First-principles data

According to DFT (r2SCAN), a neutral vacant Zn site (site 2 of 2) in MgHg₂Zn₂Te₅ (magnesium mercury zinc telluride) (Cm) (30-atom cell) has an average outward breathing displacement of the defect's nearest neighbours of -0.099 Å and a displacement d_max of the most displaced host atom of 0.324 Å.

At the N12-SX level, a neutral vacant Cl site in cesium hexachloroantimonate (R3̄) (32-atom cell) shows a computed largest energy gap near the Fermi level of 1.997 eV, a computed HOMO-LUMO gap of 1.207 eV, a net spin magnetic moment per cell of 1 Bohr magnetons and a max. atomic spin moment ms of 0.285 Bohr magnetons.

At the DFT (r2SCAN) level, NbRb₃S₂Te₂ (Fmm2) shows a volume per atom of 39 Å3/atom.

At the DFT (r2SCAN) level, CuZnO₂ (copper zinc oxide) (P3m1) shows a ΔHf of -1.1 eV per atom.

At the optB88-vdW level, Si substituting for B in In2BNP2 (P3m1) (1 in 4) shows a density of electronic states g(E) within roughly 0.4 eV on either side of the Fermi level of 0.164 states/eV per atom.

At the hybrid DFT (HSE06) level, intermetallic TaV₂Rh₃Ni₆ (C2/m) shows a density of electronic states g(E) within roughly 0.4 eV on either side of the Fermi level of 0.427 states/eV per atom and an E_mix (ref. VRhNi₂ and TaRhNi₂, both P4/mmm) of 10.21 meV per atom.

At the hybrid DFT (HSE06) level, a (100)-oriented surface of intermetallic YAu₂Ga₂ (I4/mmm) (6.0 Å film) shows a WF of 4.0 eV.

At the DFT (PBEsol) level, a (101)-oriented surface of Ti₃Sb (titanium antimonide) (I4/mcm) (7.0 Å film) shows a surface energy γ of 1.7 J/m^2.

According to MACE-MPA-0 (machine-learned potential), Pd₃AgO₆ (palladium silver oxide) (Cmmm) has a VRH shear modulus G of 48.63 GPa, a Young's modulus (Voigt–Reuss–Hill average) of 131.3 GPa, a highest Γ-point phonon frequency of the simulation cell of 576.0 cm-1, an isotropic Poisson ratio (VRH) of 0.350, a longitudinal acoustic velocity (polycrystalline average) of 5.402 km/s and an isotropic aggregate VS of 2.592 km/s.

At the MACE-MPA-0 (machine-learned potential) level, Zn-site Ag (4-fold site) in intermetallic SrAu₂Zn₂ (Cmme) (1 in 12) shows a ΔE_sub of 0.3 eV.

At the DFT (LDA) level, a (101̄0)-oriented surface of intermetallic Mg₅Cu (P6̄2m) (4.6 Å film) (remark: doubtful) shows a density of electronic states g(E) within roughly 0.2 eV on either side of the Fermi level of 0.457 states/eV per atom.

At the DFT (PBEsol) level, a neutral vacant Ga site (4-fold site) in intermetallic Ba₂In₅Ga₃ (P4̄m2) (30-atom cell, from the pure elements) shows a formation energy E_f of 0.8 eV.